Task: estimate the BEEF-vdW result for B11 TiAu (P4/nmm) (+2% biaxial strain in the (001) plane, other dimensions held).
Answer: DOS near E_F (about ±0.2 eV) 0.576 states/eV per atom, mean magnitude of the group velocity on the Fermi surface 3.696 10⁵ m/s, E_strain 10.89 meV atom⁻¹ and direction-averaged in-plane stress σ_ip (positive for tension) 5.098 GPa